Computed values

When SmTiO2N in Pc is calculated with DFT-r2SCAN, the shear modulus is 105 GPa and the Young's modulus is 266 GPa.
When PdGa5Al3O14 in R3 is calculated with DFT-r2SCAN, the shear modulus is 100 GPa and the Young's modulus is 252 GPa.